Task: estimate the mBEEF result for a neutral Te vacancy in Cu2MoTe4 (I-4) (35-atom cell, from the pure elements) (remark: doubtful: it includes the strain energy of another functional's geometry).
Answer: formation energy 2.4 eV

Task: estimate the PBEsol result for IrGaAl4 (I41/amd).
Answer: formation energy -0.4 eV/atom